compound, system, functional, result
[Cu(NO3)2(H2O)2]⁻ dissolved in water, "tetrahedral, singlet, ligand bound by 2 O; ligand, in any protonation state: nitrate", ωB97M-V/SMD//B3LYP-D4 with no outer waters, net atomic charge of copper from intrinsic atomic orbitals 0.75 e; mean intrinsic atomic orbital (IAO) charge per NO3 ligand -0.87 e; mean IAO partial charge on the H₂O ligands 0.00 e; partial charge on the most positive H atom from intrinsic atomic orbital analysis 0.422 e
aqueous species Cu(C2H7NO)2(H2O)2²⁺, "octahedral, doublet, ligand bound by 2 alcohol OH and 2 amine N, protonated at coordinated alcohol O ×2; ligand, in any protonation state: ethanolamine", ωB97M-V/SMD//B3LYP-D4 with no outer waters, net atomic charge of copper from intrinsic atomic orbitals 1.38 e; mean intrinsic atomic orbital charge per ethanolamine ligand 0.25 e; mean IAO partial charge on the H₂O ligands 0.06 e; partial charge on the most positive H atom from intrinsic atomic orbital analysis 0.428 e; spin density condensed to the copper atom 0.74
aqueous [Cu(C4H13N3)(H2O)]⁺ ion, "roughly tetrahedral, singlet, ligand bound by 3 amine N; ligand, in any protonation state: diethylenetriamine", ωB97M-V/SMD//B3LYP-D4 with no outer waters, net atomic charge of copper from intrinsic atomic orbitals 0.69 e; intrinsic atomic orbital charge on the diethylenetriamine ligand 0.26 e; q_IAO(H2O ligand) 0.05 e; partial charge on the most positive H atom from intrinsic atomic orbital analysis 0.424 e
aqueous [Cu(CH2N5)(H2O)] complex, "linear, singlet, ligand bound by 1 ring N; ligand, in any protonation state: 5-aminotetrazolate", ωB97M-V/SMD//B3LYP-D4 with no outer waters, net atomic charge of copper from intrinsic atomic orbitals 0.71 e; intrinsic atomic orbital charge on the 5-aminotetrazolate ligand -0.81 e; q_IAO(H2O ligand) 0.11 e; partial charge on the most positive H atom from intrinsic atomic orbital analysis 0.448 e
aqueous [Cu(C2H7NO)2]⁺ ion, "linear, singlet, ligand bound by 2 amine N, protonated at alcohol O ×2; ligand, in any protonation state: ethanolamine", ωB97M-V/SMD//B3LYP-D4 with no outer waters, net atomic charge of copper from intrinsic atomic orbitals 0.66 e; mean intrinsic atomic orbital charge per ethanolamine ligand 0.17 e; partial charge on the most positive H atom from intrinsic atomic orbital analysis 0.419 e
aqueous [Cu(NCS)(H2O)3] complex, "distorted tetrahedral, singlet, ligand bound by 1 N; ligand, in any protonation state: thiocyanate", ωB97M-V/SMD//B3LYP-D4 with no outer waters, net atomic charge of copper from intrinsic atomic orbitals 0.73 e; partial charge of the coordinated NCS group in the intrinsic atomic orbital basis -0.88 e; mean IAO partial charge on the H₂O ligands 0.05 e; partial charge on the most positive H atom from intrinsic atomic orbital analysis 0.426 e
aqueous species Cu(NH3)2(H2O)4²⁺, "octahedral, S = 1/2", ωB97M-V/SMD//B3LYP-D4 with no outer waters, net atomic charge of copper from intrinsic atomic orbitals 1.42 e; mean charge on an ammine (NH3) ligand from intrinsic atomic orbital analysis 0.17 e; mean IAO partial charge on the H₂O ligands 0.06 e; partial charge on the most positive H atom from intrinsic atomic orbital analysis 0.428 e; spin density condensed to the copper atom 0.76
aqueous [Cu(C5H7O2)(H2O)] complex, "distorted T-shaped, singlet, ligand bound by 2 carbonyl O; ligand, in any protonation state: acetylacetonate", ωB97M-V/SMD//B3LYP-D4 with no outer waters, net atomic charge of copper from intrinsic atomic orbitals 0.74 e; intrinsic atomic orbital charge on the acetylacetonate ligand -0.83 e; q_IAO(H2O ligand) 0.09 e; partial charge on the most positive H atom from intrinsic atomic orbital analysis 0.440 e
[Cu(CN)3]2- in aqueous media, "trigonal planar, singlet, ligand bound by 3 C; ligand, in any protonation state: cyanide", ωB97M-V/SMD//B3LYP-D4 with no outer waters, net atomic charge of copper from intrinsic atomic orbitals 0.67 e; mean intrinsic atomic orbital (IAO) charge per CN ligand -0.89 e
aqueous [Cu(C2H4N4)(OH)] complex, "linear, singlet, ligand bound by 1 ring N, protonated at ring N; ligand, in any protonation state: 3-amino-1,2,4-triazole", ωB97M-V/SMD//B3LYP-D4 with no outer waters, "net atomic charge of copper from intrinsic atomic orbitals 0.67 e; intrinsic atomic orbital charge on the 3-amino-1,2,4-triazole ligand 0.15 e; IAO fragment charge of the hydroxido ligand -0.82 e; partial charge on the most positive H atom from intrinsic atomic orbital analysis 0.378 e"
aqueous [Cu(S2O3)(H2O)3]⁻, "roughly seesaw, singlet, ligand bound by 1 S; ligand, in any protonation state: thiosulfate", ωB97M-V/SMD//B3LYP-D4 with no outer waters, net atomic charge of copper from intrinsic atomic orbitals 0.65 e; partial charge of the coordinated S2O3 group in the intrinsic atomic orbital basis -1.65 e; mean IAO partial charge on the H₂O ligands 0.00 e; partial charge on the most positive H atom from intrinsic atomic orbital analysis 0.434 e
aqueous [Cu(C2H4N4)(H2O)5]²⁺, "octahedral, doublet, ligand bound by 1 ring N, protonated at ring N; ligand, in any protonation state: 3-amino-1,2,4-triazole", ωB97M-V/SMD//B3LYP-D4 with no outer waters, "net atomic charge of copper from intrinsic atomic orbitals 1.44 e; intrinsic atomic orbital charge on the 3-amino-1,2,4-triazole ligand 0.15 e; mean IAO partial charge on the H₂O ligands 0.08 e; partial charge on the most positive H atom from intrinsic atomic orbital analysis 0.440 e; spin density condensed to the copper atom 0.78"